Within DD-r²SCAN, Mg on Si's site in beta-Si3N4 in P63/m (in its lowest form at each charge) (remark: not checked against measurements) is found to have an ε(-/0) − Ev of 1.09 eV, a d(ET − EV)/dp, 0/-1 level of -3 meV/GPa and a pressure coefficient of EC − ε(0/-1) of 17 meV/GPa. As measured, SnO2 (P42/mnm) has a defect level below the conduction band of 50 meV, or 0.05 eV (single crystal, for H, donor) and a defect level below the conduction band of 50 meV, or 0.05 eV (single crystal, for H, donor, after exposure to H2). A substitutional H impurity at the O site in tetragonal rutile tin dioxide was studied in DD-RSH-CAM + a hydrogenic model with r²SCAN's band mass (remark: the host's gap may be too wide; this method missed its lab check), where its ε(0/+) − Ev equals 4.12 eV and its Ec − ε(0/+) equals 0.03 eV. Within r2SCAN, a Sb–Cl defect pair (Sb_Si–Cl_i) in c-silicon (net magnetization 1 μB (q = +1), 0 μB (q = 0), metastable geometry for q = +1) (remark: it has rearranged away from the named sites; one charge is never the lowest (negative U); the pair isn't bound at some charges; this method missed its lab check) is found to have an ε(0/+) − Ev of 0.22 eV and an Ec − ε(0/+) of 0.55 eV. Within r²SCAN+rVV10, monolayer penta-PdS2 (free-standing) containing C_S (remark: such values missed their lab check) is found to have an ε(-/0) − Ev of 1.78 eV, an Ec − ε(-/0) of -0.35 eV and a vacuum-aligned ε(0/-1) of -3.97 eV. Ta in an interstitial position in monoclinic hafnium oxide (μ_tot(q = -2) = 1 μB, μ_tot(q = -3) = 0 μB) was studied in HISS (remark: one charge is never the lowest (negative U); this method missed its lab check), where its ε(3-/2-) − Ev equals 6.30 eV and its Ec − ε(3-/2-) equals 0.28 eV. N on S's site beside N on S's site in the same plane in free-standing monolayer 2H-MoS2 was studied in rev-vdW-DF2 (remark: such values missed their lab check), where its ε(0/+) − Ev equals -0.24 eV, its Ec − ε(0/+) equals 1.96 eV, its vacuum-aligned ε(+1/0) equals -6.40 eV, its ε(-/0) − Ev equals 1.02 eV, its Ec − ε(-/0) equals 0.71 eV and its vacuum-aligned ε(0/-1) equals -5.14 eV. Within r²SCAN+rVV10 with HSE06 band edges + a hydrogenic model with r²SCAN's band mass, interstitial Zn in In3AlAs4 in P-43m (an ordered alloy) (remark: a lower state may be missing; spin-orbit coupling matters here, and is left out) is found to have an ε(+/2+) − Ev of 1.01 eV, an Ec − ε(+/2+) of 0.02 eV, an ε(0/+) − Ev of 1.03 eV and an Ec − ε(0/+) of 0.00 eV. Within HSE06, Cr in an interstitial position in cubic boron nitride (remark: a lower state may be missing; less sure for a partly filled d or f shell; the host's gap may be too narrow; this method missed its lab check) is found to have an ε(+/2+) − Ev of 1.46 eV, an Ec − ε(+/2+) of 4.33 eV, an ε(0/+) − Ev of 3.00 eV and an Ec − ε(0/+) of 2.79 eV.